Calculated properties

* B2 TiCu [Pm-3m]: DFT (LDA) density of electronic states g(E) within roughly 0.2 eV on either side of the Fermi level 1.838 states/eV per atom, average electron speed at the Fermi level 2.046 10⁵ m/s